Simulation summary

crystal; space group; case; functional; remark; result
corundum (Al2O3); -; Mg_Al–Cu_i complex, charge -1, spin 1/2, about C3 symmetry, nucleus: O with 4 Al at 1.81 to 2.00 Å, 4.38 Å from the atom with the most spin, mean of 3 alike; PBEsol on HSE06 geometries; this charge is never the stable one; "isotropic ¹⁷O hyperfine coupling a -18.9 MHz; axial ¹⁷O hyperfine coupling b (A∥ = a + 2b) -0.61 MHz; net spin on the atom (in its Voronoi cell) 0.006 electrons"
monoclinic HfO2; P2_1/c; Mg_Hf–Cu_i complex, charge 0, spin 1/2, about C1 symmetry, nucleus: O with 1 Cu at 1.93 Å and 3 Hf at 2.12 to 2.19 Å, 1.93 Å from the atom with the most spin; PBEsol on HSE06 geometries; -; "isotropic ¹⁷O hyperfine coupling a -25.0 MHz; axial ¹⁷O hyperfine coupling b (A∥ = a + 2b) -16.9 MHz; quadrupole coupling eQVzz/h of ¹⁷O -3.11 MHz; net spin on the atom (in its Voronoi cell) 0.099 electrons"
monoclinic ZrO2; -; Ga_Zr–Ta_Zr complex, charge +1, spin 1/2, about C1 symmetry, nucleus: O with 3 Zr at 2.04 to 2.18 Å, 2.93 Å from the atom with the most spin; DD-PBE0 on HSE06 geometries; a lower, rearranged state exists; "isotropic ¹⁷O hyperfine coupling a -3.61 MHz; axial ¹⁷O hyperfine coupling b (A∥ = a + 2b) -4.62 MHz; quadrupole coupling eQVzz/h of ¹⁷O -0.96 MHz; net spin on the atom (in its Voronoi cell) 0.025 electrons"